cubic yttria (#206), N-for-O substitution neighboring a vacant O site, charge 0, spin 1/2, about C1 symmetry, nucleus: Y with 5 O at 2.22 to 2.30 Å, with the most spin by r²SCAN on HSE06 geometries (remark: hardly checked against measurements for such a metal; the orbital term is left out, and may be large; the isotropic part lacks core polarization) → A_iso(⁸⁹Y) -76.0 MHz, A_dip(⁸⁹Y) (A∥ = A_iso + 2A_dip) -7.41 MHz